Simulation summary

Mo(110) (bare) against a-Si3N4 terminated by NH2 at 4.3 per nm² and NH at 4.3 per nm², initial uptake of MoCl5 after the inhibitor diethyl disulfide (100 Pa; a layer with a one-molecule gap in each cell wherever it stays), precursor pressure at the surface 10 Pa
functional: transition-state theory on rev-vdW-DF2//r2SCAN+rVV10 (no better than guessing on published processes)
remark: this method missed its lab check on sticking probabilities; first steps on ideal surfaces, not a film's selectivity; one patch of a glass that a learned potential made; the slab has a lower form; this approach missed its lab check on selectivity; uptake on Mo(110) is rough; uptake on Si3N4 may be too high
log10(R_Mo(110)/R_Si3N4) for uptake at 250 °C: 0.0
log10(R_Mo(110)/R_Si3N4) for uptake at 400 °C: 0.5

SiCl2CH3* dissociation to SiClCH3* + Cl* on Si-terminated IrSi(011) (cell axes ordered b < a < c)
functional: RPBE//rev-vdW-DF2
barrier height from the adsorbed reactant to the transition state: 0.05 eV

gas-phase dissociative electron attachment e⁻ + TiCp(NH2)2 → Ti(NH2)2 + Cp⁻
functional: PBE0-D3(BJ)//ωB97X-D3(BJ)
remark: not checked against measurements
thermochemical threshold at 0 K: 2.41 eV

gas-phase adduct of IrCl3 with NH3 preceding oxidative addition to form IrH(NH2)Cl3, triplet spin state
functional: r2SCAN-D4//ωB97X-D3(BJ)
remark: not checked against measurements; strong spin-orbit coupling is left out
enthalpy change from the free reactants at 298 K: -159.8 kJ mol⁻¹

H2 on the (0001) surface of ruthenium precovered with 6.9 chlorine atoms per nm², cell cross-section 1.02 nm^2
functional: r2SCAN+rVV10//rev-vdW-DF2
remark: the same calculation in rev-vdW-DF2 missed its lab check on clean surfaces
adsorption energy, with more negative values meaning stronger binding: -0.04 eV

monoclinic hafnium oxide in P2_1/c, No. 14, Hf-site In complexed with a vacant O site, charge -2, spin 1/2, on the O site with 3 Hf at a mean 2.08 Å, about C1 symmetry, nucleus: O with 4 Hf at 2.13 to 2.26 Å, 2.2 Å from the atom with the most spin
functional: r2SCAN on HSE06 geometries
¹⁷O quadrupole coupling constant: -0.32 MHz
site spin magnetisation (Voronoi-cell integration): 0.075 electrons

HexSH adsorbed on hydroxylated monoclinic ZrO2(-111), with 4.5 bridging OH per nm², non-dissociative adsorption, θ = 0.75 nm⁻²
functional: RPBE-D3//r2SCAN+rVV10
remark: not checked against measurements; at best metastable, as a reacted form is lower in r2SCAN+rVV10
Ead (negative values indicate attraction to the surface): -1.12 eV

polar o-Hf0.5Zr0.5O2 with 6.25% of the cations replaced by Sc and 1.56% of the O sites left vacant as compensation, (111) film with εxx = εyy = 0% in the film plane, one Hf15Zr15Sc2O63 SQS supercell, all polar units switched together via the tetragonal phase
functional: r2SCAN+rVV10
V‡ per cation site: 33.42 Å3
calculated energy gap (at the transition state): 4.3 eV

aqueous cleavage of the Sb-O bond of Sb(OH)2-OSb(OH)2 (a cluster model of the native oxide of a III-V compound of Sb) by HF2⁻, with 3 extra explicit water molecules and 1 M etchant, via an associative route
functional: ωB97M-V/SMD//B3LYP-D4
remark: this method missed its lab check
ΔE‡_elec(gas) contribution to ΔG‡ (25 °C): -118.5 kJ mol⁻¹
ΔΔG‡_solv (continuum model, 25 °C): 94.3 kJ mol⁻¹
ΔZPVE term in ΔG‡ (25 °C): 0.9 kJ mol⁻¹
finite-temperature enthalpy correction to the Gibbs free energy barrier (without ZPVE) at 25 °C: -2.0 kJ mol⁻¹
−TΔS contribution to ΔG‡ at 25 °C: 59.8 kJ mol⁻¹

amorphous In-Ga-Zn oxide (In:Ga:Zn = 1:4:1), Ga atom (bonded to 4 O; 3.56 Å from the defect) at interstitial H (charge -1; as a hydroxyl; nearest metals Ga at 2.4 Å, Ga at 2.4 Å, Ga at 2.5 Å, In at 2.7 Å and In at 2.9 Å)
functional: HSE06 on r2SCAN geometries
remark: such values missed their lab check; a learned potential made the glass; metals trap two of the electrons, and in HSE06 such forms are almost never as stable as charge +1; includes a lasting rearrangement of the glass
⁷¹Ga C_Q: 23.1 MHz

Si3N4 glass, reaction Si-N + HCl → Si-Cl + H-N of one molecule with one Si-N bond, at one 1.66 Å bond picked for a low product, with the attacked Si bonded to 4 N, and the leaving N to 3 Si at angles of 113° and 121° to the bond, before the molecule comes
functional: r2SCAN+rVV10
remark: a learned potential made the glass
net Bader charge of the silicon atom under attack: 3.05 e
Bader charge of the leaving nitrogen: -2.33 e

clean Cu(111), reaction BuCN → C5H8N* + H* (by C-H scission; BuCN = pentanenitrile), simulation cell cross-section 0.88 nm²
functional: RPBE//r2SCAN+rVV10
remark: r2SCAN+rVV10 missed its lab check on barriers
activation energy Ea referenced to the adsorbed state: 1.55 eV
transition-state energy relative to the separated reactants: 1.79 eV

rock salt magnesium oxide, Mg-site B complexed with a vacant O site, minimum-energy configuration at every charge state
functional: DD-r2SCAN
remark: not checked against measurements
relaxation volume for q = +2, EF at the VBM: 5.3 Å3
V_rel (q = +2, EF = CBM): 26.0 Å3

HfO2/SiO2/Si(110), Si dangling bond (backed by three Si, a centre of the Pb family) near the interface, at a depth of 0.9 Å in Si, measured from interface 1 between its upper (110) face and SiO2
functional: HSE06 hybrid DFT
remark: one site in one model; one charge is only metastable; this method failed its lab check
Et − Ev (0/-1), Si: 1.26 eV
trap depth below the Si conduction band, 0/-1 transition: -0.13 eV
(0/-1) charge transition level above the VBM of amorphous SiO2: 4.80 eV
(0/-1) charge transition level below the CBM of amorphous SiO2: 2.67 eV
(0/-1) charge transition level above the VBM of amorphous HfO2: 4.11 eV
(0/-1) charge transition level below the CBM of amorphous HfO2: 1.44 eV

amorphous Ta2O5 with 4.7 OH per nm², reaction O-H* + Ru(acac)2(CO)2 → O-Ru(acac)(CO)2* + Hacac (Ru(acac)2(CO)2 = bis(acetylacetonato)dicarbonylruthenium), 1.27 nm² cell
functional: ωB97M-V//r2SCAN+rVV10
remark: r2SCAN+rVV10 missed its lab check on barriers; crowded by its periodic images; one patch of a glass that a learned potential made; the saddle may be that of another motion; the slab has a lower form
activation energy Ea referenced to the adsorbed state: 1.41 eV
transition-state energy relative to the separated reactants: -0.39 eV

reduced-density amorphous InGaZnO4 (ρ = 5.53 g cm⁻³), O atom (bonded to 1 Ga and 2 Zn; 3.46 Å from the defect) at interstitial H (charge +1; as a hydroxyl; nearest metals Ga at 2.4 Å, Ga at 2.6 Å, Zn at 2.6 Å, Zn at 2.9 Å and Ga at 3.0 Å)
functional: LAK on r2SCAN geometries
remark: such values missed their lab check; a learned potential made the glass
¹⁷O quadrupolar coupling constant C_Q: 2.87 MHz